{"compound": "CsIO4", "space_group": "Pnma", "method": "r²SCAN", "net magnetization [μB/atom]": 0.0}
{"compound": "KNi3Te3", "space_group": "Immm", "method": "r²SCAN+rVV10", "remark": "the magnetic order is undecided", "site magnetic moment (max.) [Bohr magnetons]": 0.58, "magnetic polarization J [T]": 0.13, "abs((N_↑ − N_↓)/(N_↑ + N_↓)) at EF [%]": 3, "magnetic energy difference ΔE = E_other − EFM (lowest-energy other order) [meV per magnetic atom]": 1}
{"compound": "Tl2Pb2Si2O7", "space_group": "P-3m1", "method": "r²SCAN+rVV10", "net magnetization [μB/atom]": 0.0}
{"compound": "Ba3SiO3", "space_group": "P42/mcm", "method": "r²SCAN", "theoretical energy gap [eV]": 1.2}
{"compound": "K3VO4", "space_group": "I-42m", "method": "r²SCAN+D3", "formation energy per atom [eV per atom]": -2.3}
{"compound": "K3TeF", "space_group": "Pm-3m", "method": "HSE06", "theoretical energy gap [eV]": 3.5}
{"compound": "NdRh6PbB2", "space_group": "Fm-3m", "method": "the learned potential PET-OMat, at its own relaxed structure and not DFT's", "volume from machine-learning force field relaxation without DFT refinement [Å³ per atom]": 15.04, "formation energy E_f from a purely MLIP-based relaxation [eV per atom]": -0.429, "MLIP hull distance at the MLIP-optimized geometry [meV atom⁻¹]": 36}
{"compound": "NaY(CO3)2", "space_group": "R-3c", "method": "r²SCAN", "formation energy per atom [eV per atom]": -2.3}